Crystal  Case  Functional  Remark  Result
the transition state of the gas-phase protolysis TaBr5 + N2H4 → Ta(NH2NH)Br4 + HBr  singlet path, step 2 of 2  ωB97X-D3(BJ)  -  Ta-Br distance (bond that the reaction breaks) 4.52 Å; Ta-Br Mayer bond order (bond that the reaction breaks) 0.03; H-N distance (bond that the reaction breaks) 1.40 Å; H-N Mayer bond order (bond that the reaction breaks) 0.27; Ta-N distance (bond that the reaction forms) 2.08 Å; Ta-N Mayer bond order (bond that the reaction forms) 1.35
gaseous TaBr  name: tantalum monobromide  ωB97X-D3(BJ)  a ground state's spin is unsure  Ta-Br distance 2.400 Å